DFT results

According to r2SCAN+rVV10, a freestanding β-phase ZrNCl monolayer with one Cl atom replaced by C (remark: such values missed their lab check) has a transition level above valence band (0/-1) of 2.31 eV, a transition level below conduction band (0/-1) of -0.12 eV, a transition level relative to the vacuum level (0/-1) of -4.63 eV, a transition level above valence band (-1/-2) of 3.04 eV, a transition level below conduction band (-1/-2) of -0.85 eV and a transition level relative to the vacuum level (-1/-2) of -3.91 eV.